1. pristine RuAl (110) facet, C atom (bonded to 2 H, N and C; one of 2 alike) of intact adsorbed HNEt2, surface coverage 1.00 nm⁻²: r²SCAN on r²SCAN+rVV10 geometries Bader charge of C (ground state) 0.32 e
2. hydroxylated α-cristobalite SiO2(101) (single silanols, 4.9 OH/nm²), C atom (bonded to H and 3 C; one of 3 alike) of intact adsorbed Al(iBu)3, surface coverage 0.61 nm⁻²: r²SCAN on r²SCAN+rVV10 geometries Bader charge of C (ground state) 0.09 e, Bader charge of C (with the core hole, counting its charge) -1.05 e, adsorbate's gain of Bader electrons with the core hole (which overstates the charge transfer) 0.06, range of the initial-state C 1s shifts over the like atoms (highest less lowest) 0.60 eV